DFT results

Task: estimate the BEEF-vdW result for neutral antisite rhodium on the gallium sublattice (Rh_Ga) in GaPdRh (I4mm, #107) (27-atom cell, from the pure elements) (remark: doubtful: it includes the strain energy of another functional's geometry).
Answer: energy of formation 2.06 eV

Task: estimate the HSEsol result for As2Bi4La3Te2Y5 (Cm, #8) (remark: doubtful: it includes the strain energy of another functional's geometry).
Answer: mixing energy relative to La4Bi2AsTe and Y4Bi2AsTe in the P2/m structure 23.86 meV per atom

Q: What does PBEsol give for the (10-11) surface of Co5Te6 (R-3) (5.4 Å film)?
A: The E_surf is 0.61 J/m^2.

Task: estimate the PBEsol result for a neutral silicon self-interstitial (Si_i) in Al3Co3Si (R-3m, #166) (28-atom cell) (remark: doubtful).
Answer: total magnetization of the cell 0.000 μB

Q: What does HSE06 give for NiZn13 (C2/m)?
A: The density of electronic states g(E) within roughly 0.4 eV on either side of the Fermi level is 0.186 states/eV per atom.

Q: What does r2SCAN give for a gallium dopant on a zinc site (Ga_Zn) (site 1 of 2) in CdS3Zn2 (R3m, #160) (1 in 8)?
A: The ΔE_sub is 1.65 eV.

Q: What does HSE06 give for the (11-20) facet of Ti2V4W3 (P-3m1, #164) (8.7 Å film) (remark: doubtful: it includes the strain energy of another functional's geometry)?
A: The E_surf is 2.72 J/m^2.

Task: estimate the r2SCAN result for the (001) surface of LaAgZn2 (Pnma) (5.1 Å film).
Answer: average nearest-neighbor distance ⟨d_NN⟩ 2.739 Å, slab thickness between the outermost nuclei 3.325 Å and shortest interatomic distance d_min 2.597 Å

Q: What does TASK give for the (010) facet of Si3Ti2V (Amm2, #38) (7.5 Å film)?
A: The density of electronic states g(E) within roughly 0.2 eV on either side of the Fermi level is 0.548 states/eV per atom.

Task: estimate the r2SCAN result for the (110) facet of La2N2Pt (I4/mmm, #139) (10.5 Å film) (remark: doubtful: the gap is so narrow that the bands may be crossed or inverted).
Answer: calculated minimum direct band gap 0.137 eV

Q: What does HSE06 give for an arsenic dopant on an oxygen site (As_O) (site 1 of 4) in O5TaV (Pnma, #62) (1 in 20)?
A: The calculated highest occupied to lowest unoccupied eigenvalue gap is 0.000 eV.

Q: What does HSE06 give for PbTi3O7 (P21/m)?
A: The lattice parameter a is 6.598 Å, the lattice constant b is 3.793 Å and the lattice constant c is 10.76 Å.

Q: What does r2SCAN give for LaTe3Zr (C2/m, #12)?
A: The shortest interatomic distance d_min is 2.900 Å.

Q: What does r2SCAN give for the (010) facet of Pb3SeTe2 (C2/c, #15) (13.4 Å film)?
A: The E_surf is 0.29 J/m^2.

Task: estimate the PBEsol result for a nitrogen dopant on a selenium site (N_Se) in Sb3SeZr5 (P6_3/mcm, #193) (1 in 4).
Answer: density of electronic states g(E) within roughly 0.4 eV on either side of the Fermi level 0.545 states/eV per atom

Task: estimate the r2SCAN result for the (110) facet of InNi8 (I4/mmm, #139) (10.7 Å film).
Answer: E_surf 2.60 J/m^2

Q: What does HSE06 give for neutral antisite vanadium on the gallium sublattice in GaRh2V (P4/mmm, #123) (32-atom cell)?
A: The density of electronic states g(E) within roughly 0.4 eV on either side of the Fermi level is 0.485 states/eV per atom.

Q: What does SevenNet-0 (machine-learned potential) give for Mo6NbTaTi (P312, #149)?
A: The shear sound speed (polycrystalline) is 1.989 km/s and the Debye temperature derived from elastic moduli is 264.1 K.

Task: estimate the r2SCAN result for Ag2BRh4Sc2 (I4/mmm, #139).
Answer: density of electronic states g(E) within roughly 0.4 eV on either side of the Fermi level 0.357 states/eV per atom, shear modulus (VRH average) 62.94 GPa, VRH-averaged elastic modulus E 168.1 GPa, c11 282.1 GPa, c12 81.78 GPa and c13 138.4 GPa

Q: What does HSE06 give for C substituting for Se (next to 1 Ti and 2 Zr) in ZrTiSe4 (P2/m) (1 in 16)?
A: The density of electronic states g(E) within roughly 0.4 eV on either side of the Fermi level is 0.267 states/eV per atom.

Q: What does PBEsol give for the (10-10) surface of wurtzite CdSe (P63mc) (14.9 Å film)?
A: The electron affinity χ is 4.68 eV.
In experiments on CdSe (hexagonal, P63mc), the electron affinity is 4.95 eV.

Task: estimate the HSE12 result for the (100) facet of Pd5Sn (C2/m, #12) (12.4 Å film) (remark: doubtful: it includes the strain energy of another functional's geometry).
Answer: E_surf 1.41 J/m^2

Q: What does DD-r2SCANH give for a chlorine dopant on a sulfur site (Cl_S) (site 2 of 5) in ordered Mg0.2Cd0.8S (Cm, #8) (1 in 15)?
A: The calculated max. energy gap near E_F is 2.018 eV and the calculated highest occupied to lowest unoccupied eigenvalue gap is 0.000 eV.

Q: What does LDA give for Zr2PdAl2 (P4/mbm)?
A: The density of electronic states g(E) within roughly 0.2 eV on either side of the Fermi level is 0.475 states/eV per atom.